Computed values

We ran ωB97M-V/SMD//B3LYP-D4 on cleavage of the Zn-O bond of a Zn(OH)(H2O)2-OSn(OH)3 model cluster (oxide of In, Ga, Zn or Sn, e.g. IGZO, ITO) by oxalic acid in water (3 further explicit waters, etchant at 1 mol/L, a path on which the metal first binds the new group) (remark: this method missed its lab check; includes the metal's uptake of water; the metal may hold too few waters; forms with a further bridge, which can be much lower, were left out) and found that its relative free energy of the product complex (PC) at 25 °C, with the sum of the isolated reactants set to zero is -155.3 kJ/mol.

When Zr-O bond breaking by F⁻(aq) in ZrO2 modeled as a Zr(OH)3-OZr(OH)3 cluster (2 further explicit waters, etchant at 1 mol/L, a path on which the metal first binds the new group) is calculated with LC-ωPBE-D3(BJ)/SMD//B3LYP-D4 (remark: this method missed its lab check; includes the metal's uptake of water; the metal may hold too few waters; forms with a further bridge, which can be much lower, were left out), the relative free energy of the product complex (PC) at 25 °C, with the sum of the isolated reactants set to zero is -40.8 kJ/mol.

We ran ωB97M-V/SMD//B3LYP-D4 on the cleavage of the Hf–O bond by aqueous HF2⁻ in the Hf(OH)3-OHf(OH)3 cluster model of HfO2 (6 further explicit waters, etchant at 1 mol/L, a path on which the metal first binds the new group) (remark: this method missed its lab check; includes the metal's uptake of water; the metal may hold too few waters; forms with a further bridge, which can be much lower, were left out) and found that its relative free energy of the product complex (PC) at 25 °C, with the sum of the isolated reactants set to zero is -178.4 kJ/mol.

We ran LC-ωPBE-D3(BJ)/SMD//B3LYP-D4 on HF2⁻-induced Si–Si cleavage of Si(OH)3-Si(SiH3)3 in water (cluster model for Si) (3 further explicit waters, etchant at 1 mol/L, associative path) (remark: this method missed its lab check) and found that its relative free energy of the product complex (PC) at 25 °C, with the sum of the isolated reactants set to zero is -77.7 kJ/mol.